Calculated properties

Measurements on unstrained CuCl (F-43m) find a band gap of 3.31 eV. We ran DFT (LDA) on CuCl (space group F-43m) (on the lattice of CuBr) and found that its calculated band gap is 0.30 eV.